## magnesium aluminate spinel in No. 227, uniaxial strain ∥ [111]: +1.5%
HSE06 results
remark: doubtful: the k-mesh, or the interpolation on it, may be too coarse
energy at which optical absorption first reaches 10 per micrometre: 7.399 eV

## Li2HgSiS2Se2 in Fmm2
SevenNet-0+D3(BJ) (machine-learned potential) results
isotropic shear modulus μ (Hill approximation): 13.11 GPa
VRH Young's modulus: 35.09 GPa
Poisson's ratio (Hill): 0.338
vL (polycrystal): 3.471 km s⁻¹
polycrystalline transverse sound velocity: 1.715 km s⁻¹
Debye temperature ΘD from the average sound velocity: 205.7 K

## cubic pyrochlore calcium pyrotantalate
r2SCAN results
calculated band gap: 2.71 eV

## In2Ti2O7 in No. 12
PBEsol results
atomic volume: 13.7 Å³/atom